DFT results

Compound	System	Theory	Remark	Segregation energy from the same sort of site in bulk CoSi2 (negative if bound) (most stable site) [eV]
Mo substituted on the Si site at the CoSi₂ (fluorite) Σ5 (310)[001] symmetric tilt boundary	1.12 solute atoms per nm²	RPBE	not checked against measurements; a lower structure may exist	-0.75